{"compound": "hexagonal Fe2Mn3Si3", "space_group": "P63/mcm, No. 193", "method": "r2SCAN, for the best-conducting or the mean polarisation", "remark": "above a zero of ε1 at 1.06 eV that is too damped to count", "lowest plasmon energy for the most conductive or the average polarisation [eV]": 20.12}
{"compound": "Sr6Sb3O", "space_group": "Cmc21", "method": "r2SCAN+rVV10, for the best-conducting or the mean polarisation", "remark": "above a zero of ε1 at 0.77 eV that is too damped to count", "lowest plasmon energy for the most conductive or the average polarisation [eV]": 10.88}
{"compound": "orthorhombic O3RuSr", "space_group": "Pnma, No. 62", "method": "r2SCAN, for the best-conducting or the mean polarisation", "lowest plasmon energy for the most conductive or the average polarisation [eV]": 1.21}
{"compound": "orthorhombic C3Mn7", "space_group": "Pnma, No. 62", "method": "r2SCAN, for the best-conducting or the mean polarisation", "remark": "above a zero of ε1 at 0.20 eV that is too damped to count", "lowest plasmon energy for the most conductive or the average polarisation [eV]": 22.94}
{"compound": "Rb3Cd4", "space_group": "Cmcm", "method": "r2SCAN, for the best-conducting or the mean polarisation", "lowest plasmon energy for the most conductive or the average polarisation [eV]": 6.28}
{"compound": "monoclinic Fe2Ni3", "space_group": "C2/m, No. 12", "method": "r2SCAN, for the best-conducting or the mean polarisation", "remark": "above a zero of ε1 at 6.76 eV that is too damped to count", "lowest plasmon energy for the most conductive or the average polarisation [eV]": 11.79}
{"compound": "Nb6Mo3Ru", "space_group": "P21/m", "method": "r2SCAN+rVV10, for the best-conducting or the mean polarisation", "lowest plasmon energy for the most conductive or the average polarisation [eV]": 11.14}
{"compound": "orthorhombic SiV2", "space_group": "Pnma, No. 62", "method": "r2SCAN, for the best-conducting or the mean polarisation", "remark": "above a zero of ε1 at 0.17 eV that is too damped to count", "lowest plasmon energy for the most conductive or the average polarisation [eV]": 20.99}
{"compound": "trigonal Al2Co2Si", "space_group": "P-3m1, No. 164", "method": "r2SCAN, for the best-conducting or the mean polarisation", "remark": "above a zero of ε1 at 1.95 eV that is too damped to count", "lowest plasmon energy for the most conductive or the average polarisation [eV]": 19.60}
{"compound": "tetragonal AuHf2Sb3", "space_group": "P-4m2, No. 115", "method": "r2SCAN, for the best-conducting or the mean polarisation", "remark": "above a zero of ε1 at 1.44 eV that is too damped to count", "lowest plasmon energy for the most conductive or the average polarisation [eV]": 16.78}
{"compound": "cubic NiTiZn3", "space_group": "Pm-3m, No. 221", "method": "r2SCAN, for the best-conducting or the mean polarisation", "remark": "above a zero of ε1 at 0.32 eV that is too damped to count", "lowest plasmon energy for the most conductive or the average polarisation [eV]": 13.76}
{"compound": "cubic Ag3InZn", "space_group": "P213, No. 198", "method": "r2SCAN, for the best-conducting or the mean polarisation", "lowest plasmon energy for the most conductive or the average polarisation [eV]": 8.45}